{"formula": "Ni4Pt3PdMn6", "sg": "P1", "xc": "DFT-r2SCAN", "remark": "not the ground state", "calculated Eg [eV]": 0.00}
{"formula": "Bi4Mg2CaSrCs4", "sg": "Ama2", "xc": "DFT-r2SCAN", "mean atomic volume [Å³/atom]": 43.3}
{"formula": "RuNi2Cu2Al5", "sg": "P4mm", "xc": "PET-OMat-S (machine-learned potential)", "polycrystalline shear modulus in the Voigt-Reuss-Hill approximation [GPa]": 72.15, "E_VRH [GPa]": 185.8, "elastic constant C11 [GPa]": 200.9, "elastic constant C12 [GPa]": 125.5, "elastic constant C13 [GPa]": 110.0, "elastic constant C33 [GPa]": 219.4}
{"formula": "Sn2Hf3S3Se7", "sg": "P3m1", "xc": "rev-vdW-DF2", "formation energy from the elements [eV per atom]": -1.05}
{"formula": "Cd3In4", "sg": "R-3m", "case": "3 GPa", "xc": "DFT-r2SCAN", "remark": "doubtful: the k-mesh, or the interpolation on it, may be too coarse", "cell parameter a [Å]": 5.074, "length of lattice vector c [Å]": 22.24, "shortest center-to-vertex distance in the Cd coordination polyhedron [Å]": 3.094, "largest Cd–ligand distance in the first coordination shell [Å]": 3.652}
{"formula": "WTe2", "sg": "P-6m2", "xc": "r²SCAN+rVV10", "mean atomic volume [Å³/atom]": 26.3}
{"formula": "Pt3Pd3Ge8", "sg": "Pm", "case": "75% unlike-species pairs, Pm ordering", "xc": "PET-OMat-S (machine-learned potential)", "remark": "without LO-TO splitting", "ω_max(Γ) [1/cm]": 221}
{"formula": "CuFeTi2", "sg": "P4/mmm", "xc": "DFT-HSE06", "bulk modulus K [GPa]": 172}
{"formula": "PtTaS4", "sg": "P2/m", "case": "lattice fixed to that of VPtS4", "xc": "r²SCAN+rVV10", "average nearest-neighbor distance [Å]": 2.413, "⟨dNN⟩ (Ta site, 6-fold coordination) [Å]": 2.448}
{"formula": "Sr2FeNbO6", "sg": "C2/m", "case": "+2.4% uniaxial strain along [010], other dimensions held", "xc": "MS-PBEl", "remark": "not the ground state", "DOS near EF (about ±0.2 eV) [states/eV per atom]": 0.478, "DOS spin polarization near EF [%]": -28.45, "largest local magnetic moment (spin contribution) [Bohr magnetons]": 1.936}
{"formula": "Sn2IrMg", "sg": "Cmcm", "case": "uniaxial strain ∥ [001]: +3%, transverse dimensions constant", "xc": "DFT-r2SCAN", "DOS near EF (about ±0.2 eV) [states/eV per atom]": 0.268, "E_strained − E_unstrained [meV/atom]": 9.459, "tension-positive uniaxial stress [GPa]": 4.942}
{"formula": "CaMg5GaSn", "sg": "C2/c", "xc": "DFT (LDA)", "formation energy from the elements [eV per atom]": -0.21}
{"formula": "Li3ReH6", "sg": "Fm-3m", "xc": "DFT-PBEsol", "DOS near EF (about ±0.2 eV) [states/eV per atom]": 0.324, "DOS spin polarization near EF [%]": -100, "largest local magnetic moment (spin contribution) [Bohr magnetons]": 0.654}
{"formula": "GeSn2Zn3O6", "sg": "P4mm", "case": "2 GPa", "xc": "DFT-HSE06", "calculated Eg [eV]": 2.22}
{"formula": "TiV2CrN4", "sg": "Imma", "case": "Imma order with 62% unlike pairs", "xc": "DFT-PBEsol", "remark": "doubtful", "formation energy from the elements [eV per atom]": -1.24}
{"formula": "BiIn5Ag2Ni2", "sg": "P3m1", "case": "+3% (0001) biaxial strain, out-of-plane dimension fixed", "xc": "DFT-PBEsol", "calculated Eg [eV]": 0.00}
{"formula": "C14H24Si2", "sg": "C2/m", "xc": "r²SCAN+D3(BJ)", "remark": "doubtful: the cell isn't fully relaxed", "formation energy from the elements [eV per atom]": -0.15}
{"formula": "V2Ti2C3", "sg": "R3m", "case": "+2% (0001) biaxial strain", "xc": "GFN1-xTB (tight binding)", "E_strained − E_unstrained [meV/atom]": 8.877, "mean in-plane stress (negative in compression) [GPa]": 5.389}
{"formula": "Cr2O", "sg": "Pbcn", "xc": "DFT-PBEsol", "bulk modulus K [GPa]": 280}
{"formula": "Cr3B4", "sg": "Immm", "case": "-1.6% uniaxial strain along [001]", "xc": "DFT-PBEsol", "calculated Eg [eV]": 0.00, "experiment": "unstrained Cr3B4 (Immm): band gap 0 eV (metallic, no gap)"}
{"formula": "ZnMgLi2N2", "sg": "R3m", "xc": "HSEsol", "calculated Eg [eV]": 2.61}
{"formula": "Ni4Pt", "sg": "I4/mmm", "xc": "PBEsol+DMFT", "maximum PM-phase persistent d-shell moment [Bohr magnetons]": 0.371, "largest instantaneous d-shell magnetic moment [Bohr magnetons]": 1.054, "QP mass enhancement": 2.177}
{"formula": "Mo2W6V3", "sg": "C2/m", "xc": "DFT-HSE06", "mean atomic volume [Å³/atom]": 15.0}
{"formula": "TaPd2Au", "sg": "I4/mmm", "case": "on the lattice of TaPd2Cu", "xc": "WC", "calculated Eg [eV]": 0.00}